Crystal & Space group & Case & Functional & Remark & Result \\
\hline
Al(CH3)2Cl2* → Al(CH3)Cl2* + CH3* on Al/Ru-terminated RuAl(110) & - & - & harmonic transition-state theory on optB88-vdW//rev-vdW-DF2 & the same calculation in rev-vdW-DF2 missed its lab check on barriers; a bond is so stretched that an adsorbate may be little more than its pieces; further bonds break past the saddle & log10 kf(200 °C) in s⁻¹ 11.8; log10 kf(300 °C) in s⁻¹ 11.9; log10 kf(400 °C) in s⁻¹ 12.0 \\
NH2/NH-terminated β-Si3N4(0001) (6.0 NH2/nm², 6.0 NH/nm²) & - & etch step (*N)GeF3 + HF(g) → *NH + GeF4(g) (HF breaking the last Ge-N back bond; once the site has reacted with 2 HF; Ge in place of the reacting Si atom; the site also has a dative bond to *NH; the site also has a dative bond to *NH2), periodic slab with a lateral area of 1.50 nm² & rev-vdW-DF2//r2SCAN+rVV10 & not checked against measurements; the reference surface relaxed to a lower form & adsorption energy of the pre-reaction complex (negative if exothermic) -0.67 eV \\
monoclinic HfO2 & P21/c & Sc on Hf's site next to interstitial H, charge -1, spin 1/2, about C1 symmetry, nucleus: Sc with 7 O at 2.10 to 2.23 Å and 1 H at 2.38 Å, part of the defect, 4.14 Å from the atom with the most spin & r2SCAN on HSE06 geometries & transition-metal guests' couplings missed their lab check; this charge is never the stable one & a_iso(⁴⁵Sc) -0.78 MHz; anisotropic hyperfine constant b of ⁴⁵Sc (A∥ = a + 2b) -0.95 MHz \\
uncoated NiAl(110) substrate & - & ordered monolayer of the phosphonic acid C7H9O3P (R-PO(OH)2 → RPO3H* + ½ H2, R = benzyl), molecular coverage 4.33 nm⁻², 2 per periodic cell & r2SCAN+rVV10 on rev-vdW-DF2 geometries & this kind of calculation missed its lab check; such changes were mostly too negative & work function change upon coating -1.76 eV \\
gold dialuminide & No. 225 & vacancy-assisted Pt migration, solute Pt substituted for Al plus an Al vacancy as the starting pair, whose minimum-energy configuration has Pt on the Au site, rich conditions bounded by the pure elements or by vacancies forming spontaneously, ignoring competing phases & optB86b-vdW on r2SCAN geometries & the same calculation in r2SCAN missed its lab check; diffusion in real samples may be far faster & activation energy of diffusion with equilibrium vacancies, Au-rich 1.75 eV; activation energy of diffusion with equilibrium vacancies, Al-rich 2.41 eV \\
a-In–Ga–Zn–O with cation ratio In:Ga:Zn = 3:2:1 & - & In atom (bonded to 5 O; 3.92 Å from the defect) at interstitial H (charge -1; as a hydroxyl; nearest metals In at 2.6 Å, Zn at 2.6 Å, In at 2.7 Å, Ga at 2.8 Å and Ga at 3.0 Å) & HSE06 on r2SCAN geometries & such values missed their lab check, which had only other elements; a learned potential made the glass; it may ionize in a larger cell; metals trap two of the electrons, and in HSE06 such forms are almost never as stable as charge +1 & ¹¹⁵In nuclear quadrupole coupling constant (C_Q) -308 MHz \\
a-In–Ga–Zn–O with cation ratio In:Ga:Zn = 1:1:2 & - & Ga atom (neighbours O at 1.84, 1.85 and 1.88 Å; H at 1.52 Å; nearest metal In at 2.94 Å; 1.52 Å from the defect) at an O vacancy with one H 3.7 Å away (charge -1; as H on metal; the missing O was bonded to 2 Ga and 1 Zn; the metals nearest to the vacant site are Zn at 1.4 Å, In at 1.9 Å, Zn at 2.3 Å, Ga at 3.0 Å and Zn at 3.3 Å) & LAK on r2SCAN geometries & such values missed their lab check; a learned potential made the glass; metals trap two of the electrons, and in HSE06 such forms are almost never as stable as charge +1 & ⁷¹Ga quadrupole coupling C_Q (eQV_zz/h) -29.3 MHz; EFG asymmetry parameter η 0.77 \\
interstitial O at the asymmetric 52.2° grain boundary (3 -4 0)/(2 -11 10) (Σ75) in fcc Ir & - & site ranked 68 of 132 from the most stable by a learned potential, 0.9 solute atoms per nm² & PBEsol + spin-orbit coupling + Landauer transport & the same calculation in r2SCAN missed its lab check on pure metals' clean boundaries & ΔRA relative to the clean boundary 0.079 fΩ m²; RA product 0.690 fΩ m²; mean electron reflectance with the (3 -4 0) grain as the incident side 57.5 %; mean electron reflectance with the (2 -11 10) grain as the incident side 56.9 %; area-normalised Landauer conductance, G/A 0.8283 ×10¹⁵ S/m² \\
amorphous SiO2 of ordinary density, built by bond switching & - & reaction Si-O + H2 → Si-H + H-O of one molecule with one Si-O bond, at one 1.6 Å bond picked as typical, with the attacked Si bonded to 4 O, and the leaving O to 2 Si at an angle of 147° to the bond & rev-vdW-DF2 on r2SCAN+rVV10 geometries & not checked against measurements; the glass is a bond-switching model & E(pre-reaction complex) − E(empty glass) − E(free molecule) -0.13 eV \\
Hf on Ru's site in amorphous Ru72B28 & - & mean over sites & PBEsol on r2SCAN geometries & the same calculation in r2SCAN missed its lab check; a learned potential made the glass; some hops differ from the host atom's; only 1 site gave a value; sites were chosen for an easy hop of the host's atom & vacancy-hop activation energy relative to Ru self-diffusion (migration barrier difference minus binding energy) -1.55 eV \\
rock-salt lead monoselenide & No. 225 & point defect Ga_{Pb} & DD-RSH-CAM & this method missed its lab check & most positive stable charge 1 e; lowest charge state that is stable -1 e \\
rutile germanium oxide & - & point defect Y_{Ge}, charge 0, spin 1/2, about Cs symmetry, nucleus: O with 3 Ge at 1.88 to 1.93 Å, 2.58 Å from the atom with the most spin, mean of 2 alike & HSE & - & smallest-magnitude principal value of the ¹⁷O hyperfine tensor 0.45 MHz; intermediate-magnitude principal value of the ¹⁷O hyperfine tensor 0.85 MHz; oxygen-17 hyperfine interaction tensor eigenvalue farthest from zero -22.9 MHz; core spin-polarisation contribution to A_iso(¹⁷O) 6.22 MHz \\
vitreous Y2Si2O7 & - & one H2O molecule, most stable site in a single supercell, center 2.37 Å from the nearest unperturbed host atom, shortest guest–host distance d(H–O) = 1.75 Å, static & r2SCAN+rVV10 & a learned potential made the glass; for the intact gas, which may also react with the glass & total Bader charge of the molecule -0.02 e; max. bond length (molecule) 0.990 Å; max. glass-atom displacement 0.30 Å; ΔE_strain of the amorphous host 0.34 eV \\
cobalt metal & No. 194 & free-standing [2-1-10] NW (diameter 1.52 nm), longitudinal transport at 300 K, 43 atoms per period & RPBE on rescaled PBEsol geometries & not checked against measurements; a lower magnetic state may have been missed & Sharvin conductance 28.4 G₀; specific ballistic conductance Gb/A 1.16 ×10¹⁵ S/m²; ballistic conductance per unit area relative to bulk 1.09; σ/σ_bulk (same constant τ) 1.07; percentage of ballistic conductance carried by majority-spin electrons 46 % \\
silicon (amorphous, hydrogenated, 10 at.% H, cell formula H12Si108) & - & one Kr atom, at one cell's bottleneck, in a ring of 11 Si atoms, centred 1.74 Å from the nearest atom of the undisturbed glass, closest contact Kr to H 2.46 Å & rev-vdW-DF2 on r2SCAN+rVV10 geometries & not checked against measurements; a learned potential made the glass; bonds of the glass change & gas permeation barrier, taken as the maximum insertion energy along the easiest path through the glass with respect to the free gas 4.44 eV; percolation barrier for diffusion through the glass, measured from the deepest site 4.69 eV \\
cubic zinc(II) sulfide & - & (V_{Zn} + V_{S}) complex, charge -2, atom: Zn with 3 S at 2.44 to 2.47 Å and 2 Zn at 2.82 Å, 1.8 Å from the defect & PBEsol ΔSCF on r2SCAN geometries & such values missed their lab check, which had only other elements & Zn 2p core-electron binding energy shift (ΔCEBE) relative to the pristine lattice -0.64 eV \\